We ran r2SCAN+rVV10 on the band of the Si-Cl stretch of Cl bonded to Si (one mode per cell) at the reacting site after the step SnCl4(g) → SnCl3* + Cl* (at two bonded surface atoms (bare Si and bare Si)) on otherwise H-terminated Si(110) (computational cell 1.3 nm² in area) (remark: the product may have lower forms) and found that its harmonic wavenumber is 524 cm-1 and its harmonic wavenumber with D in place of H is 524 cm-1.